DFT results

Crystal	Space group	Functional	Formation energy [eV/atom]
MgTaO2N	Cc	DFT-HSE06	-2.26
Cs2MgGeS4	C2	DFT-PBE	-1.10